Calculated properties

| Formula | Symmetry | Theory | Electron-phonon coupling parameter λ_ep | Percentage of the electron-phonon coupling constant λ from the three lowest branches [%] | Superconducting transition temperature [K] | Superconducting Tc from anisotropic theory [K] | McMillan T_c [K] | Allen–Dynes T_c [K] |
|---|---|---|---|---|---|---|---|---|
| Zr5Te4 | I4/m, No. 87 | r²SCAN | 0.43 | 20 | 0.40 | 0.47 | 0.47 | 0.48 |